Calculated properties

## niobium(IV) selenide, free-standing 2D crystal, two layers, parallel, Se over Se
PBE+D3(BJ) results
work function Φ: 5.55 eV